DFT results

Within r²SCAN, tetragonal Hf2Zn2BaO7 [No. 139] is found to have a theoretical direct-gap volume deformation potential aV of -9.75 eV and a bulk modulus of 162 GPa.